{"compound": "ZnBa3O4", "space_group": "R-3c", "method": "r2SCAN+rVV10", "density [g/cm³]": 6.11, "energy above competing phases [meV/atom]": 29, "cohesive energy [eV/atom]": 5.02}
{"compound": "ordered Mg1.5Cd1.5Rh", "space_group": "P-62m", "system": "(0001) face", "method": "r2SCAN", "surface energy [J/m2]": 1.11}
{"compound": "VTa15Zn32O72", "space_group": "P3", "method": "r2SCAN", "formation energy [eV/atom]": -2.28}
{"compound": "Hf5Si3", "space_group": "P63/mcm", "system": "(10-10) face", "method": "r2SCAN+rVV10", "surface energy [J/m2]": 2.59}
{"compound": "Ir17La27Si", "space_group": "P1", "method": "r2SCAN", "density [g/cm³]": 9.68, "energy above competing phases [meV/atom]": 28, "cohesive energy [eV/atom]": 5.88, "states at Fermi level [per eV per atom]": 0.78}
{"compound": "alpha-Sr3P2O8", "space_group": "R-3m", "method": "an optimally tuned hybrid (PBE-based, with a spin-orbit correction)", "calculated excess of the least direct gap over the band gap, by the optimally tuned hybrid [eV]": 0.17}
{"compound": "η-carbide Fe3W3C", "method": "r2SCAN", "shear modulus [GPa]": 132, "Young's modulus [GPa]": 336}
{"compound": "T2-Al2MgC2", "space_group": "P-3m1", "system": "B replacing C", "method": "the study of a defect in DD-RSH-CAM (with r2SCAN+rVV10's lattice and size correction)", "defect's donor level by DD-RSH-CAM, below the conduction-band bottom [eV]": 2.40, "defect's acceptor level by DD-RSH-CAM, above the valence-band top [eV]": 0.58, "defect's deepest level by DD-RSH-CAM, from the nearer band edge [eV]": 0.58}
{"compound": "CuGa5Se8", "space_group": "P-42m", "system": "(001) surface", "method": "DD-RSH-CAM, as a correction to r2SCAN+rVV10", "ionisation energy by DD-RSH-CAM [eV]": 5.96, "electron affinity by DD-RSH-CAM [eV]": 4.04}
{"compound": "GaTa2", "space_group": "I4/mcm", "system": "(312) face", "method": "r2SCAN", "work function [eV]": 4.34}
{"compound": "CuAu-ordered In0.5Ga0.5Sb", "system": "(100) face", "method": "r2SCAN", "remark": "on the InSb side of (100), C next to In, O to In and Sb", "barrier to splitting gaseous CO2 in r2SCAN [eV]": 1.808}
{"compound": "CuCoHf2Ge2", "space_group": "P3m1", "method": "r2SCAN", "elongation of the equilibrium shape": 1, "flatness of the equilibrium shape": 1.17, "share of the equilibrium shape on its main form of face [%]": 20, "mean surface energy of the equilibrium shape [J/m²]": 2.047, "formation energy of a 5 nm particle [eV per atom]": -0.328, "sphericity of the equilibrium shape": 0.97}
{"compound": "TiCaLi2O4", "space_group": "I-42m", "method": "r2SCAN", "bulk modulus [GPa]": 86}
{"compound": "LuB4", "space_group": "P4/mbm", "method": "r2SCAN+rVV10", "net magnetic moment [μB/atom]": 0.00}
{"compound": "Ir8MgCe3", "space_group": "R3m", "method": "r2SCAN", "volume [Å³/atom]": 17.8}
{"compound": "Zn2GeS4", "space_group": "I-42m", "system": "(001) face", "method": "r2SCAN", "remark": "on (001), next to S and Zn", "barrier to splitting gaseous H2 in r2SCAN [eV]": 0.761, "transition-state energy for splitting H2 in r2SCAN [eV]": 0.76, "energy of H2's fragments side by side in r2SCAN [eV]": 0.50}